DFT results

## MgCd2ZnHg2O6 in Cm
PBEsol results
MgCd2Zn3O6–MgCd2Hg3O6 mixing energy (Cm endmembers as reference): 7.189 meV atom⁻¹